When Gd₃O₇V (space group C222₁, #20) is calculated with DFT-r2SCAN, the field gradient Vzz (V) is 4.44 ×10²¹ V/m², the field gradient's asymmetry (V) is 0.30, the quadrupole coupling size (V) is 5.58 MHz and the highest NQR line (V) is 1.18 MHz.
We ran DFT-r2SCAN on HfPSbTi (space group P6₃mc, #186) and found that its field gradient Vzz (P) is 0.60 ×10²¹ V/m² and its field gradient's asymmetry (P) is 0.00.
When CsF₆PdRb₂ (space group P2₁/c, #14) is calculated with DFT-r2SCAN, the field gradient Vzz (Cs) is -5.12 ×10²¹ V/m², the field gradient's asymmetry (Cs) is 0.93, the quadrupole coupling size (Cs) is 0.425 MHz, the highest NQR line (Cs) is 0.083 MHz, the field gradient Vzz (Rb) is 4.31 ×10²¹ V/m² and the field gradient's asymmetry (Rb) is 0.51.
When Sc₂SnTe (space group I4₁/amd, #141) is calculated with r²SCAN+rVV10, the field gradient Vzz (Te) is 2.40 ×10²¹ V/m² and the field gradient's asymmetry (Te) is 0.00.
When AgHf₂Zn₁₆ (space group R3m, #160) is calculated with DFT-r2SCAN, the field gradient Vzz (Ag) is -1.91 ×10²¹ V/m² and the field gradient's asymmetry (Ag) is 0.00.
When As₂RaTh (space group R3̄m, #166) is calculated with r²SCAN+rVV10, the field gradient Vzz (Ra) is -19.0 ×10²¹ V/m², the field gradient's asymmetry (Ra) is 0.00, the field gradient Vzz (Th) is 8.16 ×10²¹ V/m², the field gradient's asymmetry (Th) is 0.00, the quadrupole coupling size (Th) is 613 MHz and the highest NQR line (Th) is 184 MHz.
We ran DFT-r2SCAN on CaO₆SrTi₂ (space group Pmc2₁, #26) and found that its field gradient Vzz (Sr) is -4.30 ×10²¹ V/m², its field gradient's asymmetry (Sr) is 0.80, its quadrupole coupling size (Sr) is 31.7 MHz, its highest NQR line (Sr) is 5.00 MHz, its field gradient Vzz (Ca) is -1.30 ×10²¹ V/m² and its field gradient's asymmetry (Ca) is 0.28.
When MgMn₄O₂₂Si₈ (space group P1, #1) is calculated with r²SCAN+U, the field gradient Vzz (Mg) is 1.36 ×10²¹ V/m², the field gradient's asymmetry (Mg) is 0.74, the quadrupole coupling size (Mg) is 6.55 MHz and the highest NQR line (Mg) is 1.81 MHz.
When IrMgO₆Pt (space group P3̄1c, #163) is calculated with DFT-r2SCAN, the field gradient Vzz (Mg) is 0.156 ×10²¹ V/m², the field gradient's asymmetry (Mg) is 0.62, the quadrupole coupling size (Mg) is 0.750 MHz, the highest NQR line (Mg) is 0.211 MHz, the field gradient Vzz (O) is -9.37 ×10²¹ V/m² and the field gradient's asymmetry (O) is 0.61.
When CLa₃O₂ (space group Fddd, #70) is calculated with DFT-r2SCAN, the field gradient Vzz (C) is 0.10 ×10²¹ V/m² and the field gradient's asymmetry (C) is 0.33.
When BiCuSnSe3 (space group P21/m) is calculated with r²SCAN+rVV10, the field gradient Vzz (Bi) is 2.68 ×10²¹ V/m², the field gradient's asymmetry (Bi) is 0.96, the quadrupole coupling size (Bi) is 27.4 MHz, the highest NQR line (Bi) is 4.20 MHz, the field gradient Vzz (Cu) is 0.90 ×10²¹ V/m² and the field gradient's asymmetry (Cu) is 0.68.
When Cl₉K₃Rh₂ (space group P6₃/mmc, #194) is calculated with r²SCAN+rVV10, the field gradient Vzz (Rh) is -0.79 ×10²¹ V/m² and the field gradient's asymmetry (Rh) is 0.00.
When CaCeK₂Se₄ (space group P2/m, #10) is calculated with r²SCAN+rVV10, the field gradient Vzz (Ca) is 0.78 ×10²¹ V/m², the field gradient's asymmetry (Ca) is 0.07, the quadrupole coupling size (Ca) is 0.772 MHz, the highest NQR line (Ca) is 0.165 MHz, the field gradient Vzz (Ce) is 7.33 ×10²¹ V/m² and the field gradient's asymmetry (Ce) is 0.93.
When LaNpRb₂S₄ (space group P2/m, #10) is calculated with r²SCAN+rVV10, the field gradient Vzz (La) is 6.35 ×10²¹ V/m², the field gradient's asymmetry (La) is 0.17, the quadrupole coupling size (La) is 31.7 MHz and the highest NQR line (La) is 6.76 MHz.
When Cs₂I₇KMg₂ (space group I4/mmm, #139) is calculated with r²SCAN+rVV10, the field gradient Vzz (Cs) is -1.01 ×10²¹ V/m², the field gradient's asymmetry (Cs) is 0.00, the quadrupole coupling size (Cs) is 0.084 MHz, the highest NQR line (Cs) is 0.018 MHz, the field gradient Vzz (K) is 0.109 ×10²¹ V/m² and the field gradient's asymmetry (K) is 0.00.
We ran DFT-r2SCAN on AlGaSnTa₅ (space group Fmmm, #69) and found that its field gradient Vzz (Ga) is 7.26 ×10²¹ V/m², its field gradient's asymmetry (Ga) is 0.12, its quadrupole coupling size (Ga) is 30.0 MHz, its highest NQR line (Ga) is 15.0 MHz, its field gradient Vzz (Al) is 0.52 ×10²¹ V/m² and its field gradient's asymmetry (Al) is 0.80.
We ran r²SCAN+U+rVV10 on Br₈CrMg₃ (space group C2/m, #12) and found that its field gradient Vzz (Cr) is 10.5 ×10²¹ V/m², its field gradient's asymmetry (Cr) is 0.04, its quadrupole coupling size (Cr) is 37.9 MHz and its highest NQR line (Cr) is 19.0 MHz.
We ran r²SCAN+rVV10 on GaI₄LiTl₂ (space group P2/m, #10) and found that its field gradient Vzz (Li) is 0.01 ×10²¹ V/m², its field gradient's asymmetry (Li) is 0.04, its quadrupole coupling size (Li) is 0.0098 MHz, its highest NQR line (Li) is 0.0049 MHz, its field gradient Vzz (Ga) is 0.45 ×10²¹ V/m² and its field gradient's asymmetry (Ga) is 0.74.
When C14H10N2O4PtS4 (space group P-1) is calculated with r²SCAN+rVV10, the field gradient Vzz (N) is 1.96 ×10²¹ V/m², the field gradient's asymmetry (N) is 0.63, the quadrupole coupling size (N) is 0.969 MHz and the highest NQR line (N) is 0.879 MHz.
We ran DFT-r2SCAN on MoMnCo6 (space group Pmm2) and found that its field gradient Vzz (Mo) is 1.96 ×10²¹ V/m², its field gradient's asymmetry (Mo) is 0.12, its quadrupole coupling size (Mo) is 1.04 MHz, its highest NQR line (Mo) is 0.312 MHz, its field gradient Vzz (Mn) is 1.46 ×10²¹ V/m² and its field gradient's asymmetry (Mn) is 0.39.
When GaRh₄Si₃ (space group R3, #146) is calculated with DFT-r2SCAN, the field gradient Vzz (Ga) is -4.65 ×10²¹ V/m², the field gradient's asymmetry (Ga) is 0.00, the quadrupole coupling size (Ga) is 19.2 MHz, the highest NQR line (Ga) is 9.60 MHz, the field gradient Vzz (Si) is -2.80 ×10²¹ V/m² and the field gradient's asymmetry (Si) is 0.04.
When AgBr₄K₂Rb (space group Cmcm, #63) is calculated with r²SCAN+rVV10, the field gradient Vzz (Rb) is -1.02 ×10²¹ V/m², the field gradient's asymmetry (Rb) is 0.06, the quadrupole coupling size (Rb) is 3.29 MHz, the highest NQR line (Rb) is 1.65 MHz, the field gradient Vzz (K) is 0.70 ×10²¹ V/m² and the field gradient's asymmetry (K) is 0.08.
When BaRh3Pb6 (space group Cmcm) is calculated with DFT-r2SCAN, the field gradient Vzz (Ba) is -2.69 ×10²¹ V/m², the field gradient's asymmetry (Ba) is 0.54, the quadrupole coupling size (Ba) is 15.3 MHz and the highest NQR line (Ba) is 8.02 MHz.
We ran DFT-r2SCAN on Au₂Pd₈Se (space group Imm2, #44) and found that its field gradient Vzz (Se) is 3.22 ×10²¹ V/m² and its field gradient's asymmetry (Se) is 0.57.